Calculated properties

VCo3Pd2 (space group C2/m); r2SCAN meta-GGA; volume per atom 12.7 Å^3/atom
Cu3NbTe4 (space group P3m1); r2SCAN+rVV10; volume per atom 24.4 Å^3/atom
Sr2CuTaO6 (space group R-3); r2SCAN+U; volume per atom 12.2 Å^3/atom
BaCr2Te4 (space group P21/m); r2SCAN meta-GGA; volume per atom 32.8 Å^3/atom